First-principles data

r2SCAN+rVV10 predicts that a neutral selenium vacancy in Ge2Se3 (P21/c) has a change in total supercell magnetisation on introducing a vacancy of 0.00 Bohr magnetons.
r2SCAN gives a neutral oxygen vacancy in scheelite-type KOsO4 a change in total supercell magnetisation on introducing a vacancy of 0.00 Bohr magnetons.